First-principles data

- As2BiIn4N (P3m1, #156): r²SCAN density 6.376 g/cm³, mean distance to the nearest neighbour 2.508 Å, lattice constant a 4.180 Å, lattice constant c 14.32 Å, mean distance from the Bi site to its 4 nearest neighbours 2.891 Å
- IrMoTi2 (Fm-3m, #225): r²SCAN density 10.57 g/cm³, mean distance to the nearest neighbour 2.696 Å, lattice constant a 6.226 Å, mean distance from the Ir site to its 8 nearest neighbours 2.696 Å
- CdMg2S2Te3Zn2 (Cm, #8): r²SCAN density 4.441 g/cm³, mean distance to the nearest neighbour 2.516 Å, lattice constant a 22.33 Å, lattice constant b 4.261 Å, lattice constant c 6.017 Å, β of the conventional cell 105.2 °
- LaAu4Sn (P6/mmm): r²SCAN density 12.95 g/cm³, mean distance to the nearest neighbour 2.914 Å, lattice constant a 4.768 Å, lattice constant c 6.809 Å, mean distance from the La site to its 14 nearest neighbours 3.320 Å